First-principles data

formula  symmetry  functional  electronic density of states near the Fermi level (within about 0.2 eV) [states/eV per atom]
LaScNi2Sn2  P-3m1  GGA-PBEsol  0.497